Calculated properties

| formula | space group | system | method | remark | specific surface energy [J m⁻²] | observed |
|---|---|---|---|---|---|---|
| GeSiB2As4O13 | P1 | (001) surface | r2SCAN | may be polar | 0.57 | - |
| hexagonal C$_2$InTi$_3$ | P6$_3$/mmc | (10-10) slab | r2SCAN | - | 2.03 | - |
| antipolar orthorhombic O$_2$Zr | - | (101) slab | r2SCAN | - | 1.45 | O2Zr (amorphous): mean surface energy 0.7 J/m² (surface enthalpy, derived from calorimetric data) |
| Re$_{2}$SeS$_{3}$ | Imm2 | (001) slab | r2SCAN+rVV10 | may be polar | 0.93 | - |
| monoclinic P$_4$Pd$_3$S$_2$ | P2$_1$/c | (100) slab | r2SCAN+rVV10 | - | 0.25 | - |
| BaHg5 | P6/mmm | (10-11) surface | r2SCAN | - | 0.40 | - |
| CuAl4As3Te2 | I-4m2 | (001) surface | r2SCAN | - | 0.38 | - |
| trigonal Cl$_2$NiSe$_2$W | P3m1 | (01-15) slab | r2SCAN+rVV10 | may be polar | 0.70 | - |
| orthorhombic Ag$_2$Au$_3$Rb | Cmmm | (041) slab | r2SCAN | - | 0.66 | - |
| orthorhombic Al$_5$HfSiZr | Pmm2 | (112) slab | r2SCAN | - | 1.57 | - |
| tetragonal As$_2$CsInZn | P4$_2$/mmc | (001) slab | r2SCAN+rVV10 | - | 0.37 | - |
| monoclinic N$_3$Sc$_3$Zr | Cm | (001) slab | PBEsol | - | 1.96 | - |
| triclinic Hf$_2$O$_{16}$Ta$_2$ZnZr$_3$ | P1 | (21-1) slab | r2SCAN | - | 1.27 | - |
| triclinic (C$_2$H$_6$)(CH$_4$)(HCl)$_2$(PCl$_2$F) | P-1 | (010) slab | r2SCAN+rVV10 | - | 0.08 | - |
| orthorhombic ordered Sn$_{0.25}$Ge$_{0.75}$O$_2$ | Immm | (010) slab | r2SCAN | - | 1.13 | - |
| monoclinic CuMgNaS$_4$Si | Pc | (10-1) slab | r2SCAN | - | 0.43 | - |
| Ta5Sb4 | I4/m | (120) surface | r2SCAN | perhaps lowered by a distortion | 0.98 | - |
| tetragonal Au$_4$Hf$_3$Sn$_4$ | I-42m | (101) slab | r2SCAN | - | 1.33 | - |
| Be1 Hg1 Te2(120) slab | No. 33 | - | r2SCAN+rVV10 | - | 0.35 | - |
| Ba2Sr3P3H | P63cm | (10-12) surface | r2SCAN | - | 0.53 | - |
| monoclinic S$_3$Sc$_5$Si$_2$ | C2/m | (010) slab | r2SCAN | - | 0.75 | - |
| NiGeO3 | C2/m | (100) surface | r2SCAN+U | - | 0.43 | - |
| trigonal ordered Sr$_{0.5}$Ca$_{0.5}$AgAs | P-3m1 | (10-11) slab, a different cut | r2SCAN+rVV10 | may be polar | 1.06 | - |
| hexagonal Pt$_3$Ti$_5$ | P6$_3$/mcm | (11-22) slab | PBEsol | - | 2.16 | - |
| triclinic CdGa$_3$P$_5$Sn | P1 | (101) slab | r2SCAN+rVV10 | - | 0.99 | - |
| orthorhombic AlO$_5$ScTi | Amm2 | (010) slab | r2SCAN | - | 1.10 | - |
| BiMg2AlTe2 | P3m1 | (01-13) surface | r2SCAN+rVV10 | - | 0.55 | - |
| Y5Si3N9 | Cmce | (111) surface | r2SCAN | perhaps lowered by a distortion | 1.98 | - |
| triclinic CoO$_{24}$Sc$_3$W$_4$Y$_4$ | P1 | (100) slab, treated as non-magnetic | r2SCAN+rVV10 | - | 1.58 | - |
| orthorhombic ordered In$_{0.25}$Ga$_{0.75}$N | Pmn2$_1$ | (110) slab | r2SCAN | - | 1.78 | - |
| orthorhombic AlCuMg$_2$S$_4$ | Pmn2$_1$ | (100) slab | r2SCAN | - | 0.63 | - |
| stumpflite (PtSb) | - | (11-20) slab | r2SCAN | - | 0.69 | - |